{"compound": "monoclinic K2Li3Br5", "space_group": "C2/m", "method": "PBEsol", "me* [m_e]": 0.35}